Simulation summary

According to MS1, Ge at the Al position (9-fold site) in Ti₆Rh₇Al₁₆ in #225 (substitution level 1/16) (remark: doubtful: it includes the strain energy of another functional's geometry) has a ΔE_sub of -0.2 eV.
At the GGA-PBEsol level, a neutral Ti-site vacancy in TiVN in #156 (vs. pure elements, 27 atoms/cell) shows a ΔEf of 4.2 eV.
According to SevenNet-l3i5 (machine-learned potential), Ni₂Co₅Ru₃ in #38 has a formation energy per atom of 0.1 eV per atom.
According to HSE, K at the Sr position in strontium scandate in #63 (substitution level 1/6) has a computed largest Eg near the Fermi energy of 3.079 eV, a computed E_LUMO − E_HOMO of 0.955 eV, a total magnetic moment per cell of 1 μB and a largest local spin magnetic moment μ_spin of 0.471 μB.
At the GGA-PBEsol level, the (110) TiNbMnRu surface in #99 (6.4 Å thick film) shows a magnetization M of 0.2 μ_B/atom.
According to TPSS, a neutral Au-site vacancy (next to 2 Au and 6 Sn) in Au₂InSn₃ in #187 (vs. pure elements, 36 atoms/cell) (remark: doubtful: it includes the strain energy of another functional's geometry) has a ΔEf of 0.5 eV.
According to HSE, CsRbMg2Sb2 in P4mm has a computed largest Eg near the Fermi energy of 1.488 eV and a computed E_LUMO − E_HOMO of 1.488 eV.
According to optB86b-vdW, Fe at the Si position in fluorite-type cobalt disilicide in #225 (substitution level 1/32) (remark: doubtful: it includes the strain energy of another functional's geometry) has a ΔE_sub of 1.0 eV.
According to AM05, a (100)-oriented film of BaAg₂GaGe (~9 Å thick, indexed on the ordered crystal's axes, outermost Ag replaced by Au) (remark: doubtful) has a DOS near EF (about ±0.2 eV) of 0.532 states/eV per atom.
According to r²SCAN, Ca2SnS4 in Pbam has a cell volume per atom of 23 Å3/atom.
According to MACE-MPA-0+D3(BJ) (machine-learned potential), Hf₃ZrSn₂S₄Se₈ in #8 has an incompressibility of 28 GPa.
At the r2SCAN+rVV10 level, Ti substituting for Ta (site 1 of 4) in Ta8Nb2C5 in P-1 (1 in 16) (remark: doubtful: it includes the strain energy of another functional's geometry) shows a ΔE_sub of -0.2 eV.
At the r²SCAN level, Zr at the Ti position (6-fold site) in Ti₂Co in #227 (substitution level 1/16) shows a DOS near EF (about ±0.4 eV) of 0.981 states/eV per atom.
At the GGA-PBEsol level, a neutral Mn-on-Ni antisite (site 3 of 3) in Mn3FePt2Ni6 in Pmm2 (24-atom cell) (remark: doubtful) shows an average outward breathing displacement of the defect's nearest neighbours of 0.004 Å and a largest displacement magnitude among host-lattice atoms of 0.028 Å.
According to DD-RSH-CAM, a neutral Ca vacancy (next to 2 Se and 4 Te) in Ca2SeTe in P4/mmm (32-atom cell) (remark: doubtful) has a total magnetic moment per cell of 2 μB.
At the TM level, Se at the N position (site 3 of 4) in Hf₅Zr₂C₃N₄ in #8 (substitution level 1/12) (remark: doubtful: it includes the strain energy of another functional's geometry) shows a ΔE_sub of 3.6 eV.